Simulation summary

Li₂ScIn₂ (R3̄m)
functional: r2SCAN meta-GGA
crystal density: 4.51 g/cm^3
ΔE vs. competing phases: 139 meV atom⁻¹
energy of cohesion: 2.69 eV per atom
D(EF): 0.53 per eV per atom

(310)-oriented Ce₃TlO surface (Pm3̄m)
functional: r2SCAN+rVV10
work function: 2.86 eV

InGeTe (R3̄m)
functional: HSE06 hybrid DFT
theoretical minimum direct energy gap: 0.19 eV
theoretical SOC-corrected band gap: 0.09 eV
crystal density: 5.29 g/cm^3
ΔE vs. competing phases: 38 meV atom⁻¹

Pb₁₁InSn₄Te₁₆ (Cm)
functional: HSEsol
crystal density: 7.84 g/cm^3
ΔE vs. competing phases: 20 meV atom⁻¹

Ti₃B₄ (Immm)
functional: GGA-PBEsol
crystal density: 4.66 g/cm^3
ΔE vs. competing phases: -3 meV atom⁻¹
D(EF): 0.32 per eV per atom
expt.: density = 4.56 g/cm³ (orthorhombic, theoretical (X-ray) density)

Sr₂Au₂Bi (P4/mbm)
functional: r2SCAN+rVV10
B0: 50 GPa

(131)-oriented CeRhZn₂ surface (Cmcm)
functional: r2SCAN meta-GGA
work function: 3.17 eV

(112̄0)-oriented Bi₃ScO₆ surface (R3̄)
functional: r2SCAN meta-GGA
γ_surf: 0.28 J/m²

Ag₂CdSiTe₂Se₂ (C2)
functional: G0W0 with spin-orbit coupling
theoretical electronic band gap: 1.59 eV

Hf(CN2)2 (Pbcn)
functional: r2SCAN meta-GGA
self-trapped hole level depth: 1.14 eV
EST (hole): 0.23 eV

(010)-oriented Cu₂CdSnSeS₃ surface (Cm)
functional: r2SCAN+rVV10
remark: on (010), with the saddle 0.69 eV below the gas
activation barrier Ea for dissociating gaseous H₂S on the surface with the exchange-correlation functional employed: 0.00 eV

La15BiMo8O48 (Cm)
functional: HSE06 hybrid DFT
E_form: -2.85 eV per atom

CuPt₂S₄ (P2/m)
functional: r2SCANh
magnetic moment: 0.00 μB/atom

(112̄0)-oriented ScGaO₃ surface (P6₃cm)
functional: r2SCAN meta-GGA
energy of adsorption of NH₃ at a metal or metalloid ion site: -1.01 eV

Zr4NbTe4 (I4/m)
functional: r2SCAN meta-GGA
E_form: -0.93 eV per atom

(101)-oriented YCoGe surface (Pnma)
functional: r2SCAN meta-GGA
γ_surf: 1.13 J/m²

Ba₃ZrTi₂O₉ (P6₃/mmc)
functional: r2SCAN meta-GGA
magnetic moment: 0.00 μB/atom

(100)-oriented orthorhombic LaInO₃ surface (Pnma)
functional: band alignment (HSE06, as a correction to r2SCAN+rVV10)
remark: about 0.4 eV more on a face of like energy
HSE06 CBO vs. CdTe at the lowest-energy facet: 1.83 eV

(110)-oriented YMn₇O₁₂ surface (Im3̄)
functional: r2SCAN meta-GGA
adsorption energy of intact CH₄ (r²SCAN): -0.15 eV

(101)-oriented Ag₂ZnSiTe₄ surface (I4̄)
functional: r2SCAN meta-GGA
γ_surf: 0.28 J/m²

AgCuCdSiS₄ (Pc), neutral missing Cu atom, Cu-rich
functional: r2SCAN meta-GGA
E_f: 0.61 eV

Pd₂Sb (I4/mmm)
functional: r2SCAN meta-GGA
E_form: -0.37 eV per atom

Ag2MgGeS4 (Pc)
functional: r2SCAN meta-GGA
average volume per atom: 22.4 Å³/atom

La₂Ni₄SnSb₃ (P4̄m2)
functional: r2SCAN meta-GGA
magnetic moment: 0.00 μB/atom